Simulation summary

Task: estimate the PET-OMat-S (machine-learned potential) result for orthorhombic GeSi4C [Imm2].
Answer: lowest Γ-point phonon frequency excluding acoustic modes (imaginary reported as negative) 148.5 1/cm

Task: estimate the r2SCAN+D3(BJ) result for orthorhombic C2H6Cl5SeTa [Cmc21].
Answer: harmonic mean of the directional hole effective masses 4.212 m_0

Task: estimate the PBEsol result for monoclinic AlAsS2 [P2/c].
Answer: average of the 2 shortest interatomic distances from the As site 2.501 Å

Task: estimate the optPBE-vdW result for Zn2SiSe4 [Fd-3m].
Answer: heat of formation -0.34 eV per atom

Task: estimate the r2SCAN result for monoclinic TaNbN2 [Cm].
Answer: average volume per atom 13.1 Å³ per atom

Q: What does PBEsol give for MnIr3Al2 [P-3m1] (spins up-down-up-down)?
A: The theoretical band-gap energy is 0.00 eV.

Task: estimate the PBEsol result for HfWTi2Si4 [Pmm2] (at 12 GPa).
Answer: average volume per atom 14.2 Å³ per atom

Q: What does HSE06 give for cubic LuMn4Cu3O12 [Im-3] (remark: doubtful)?
A: The highest spin moment of any atom is 3.241 Bohr magnetons.

Task: estimate the PBEsol result for tetragonal LaNi2Al2 [P4/nmm].
Answer: heat of formation -0.51 eV per atom

Q: What does PBEsol+SOC give for CuRuFeAl [F-43m]?
A: The density of states N(E) averaged over approximately EF ± 0.2 eV is 0.845 states/eV per atom, the highest spin moment of any atom is 2.339 Bohr magnetons and the largest absolute orbital contribution to an atom's magnetic moment is 0.068 Bohr magnetons.

Q: What does LDA give for triclinic Y3CuSe6 [P-1] (+2% [001] uniaxial strain)?
A: The density of states N(E) averaged over approximately EF ± 0.2 eV is 0.250 states/eV per atom, the E(ε) − E(0) is 1.675 meV/atom and the tension-positive uniaxial stress is 0.993 GPa.

Task: estimate the LDA result for monoclinic In5Sn2 [C2/m] (+1.5% [100] uniaxial strain, lateral dimensions fixed) (remark: doubtful).
Answer: density of states N(E) averaged over approximately EF ± 0.2 eV 0.456 states/eV per atom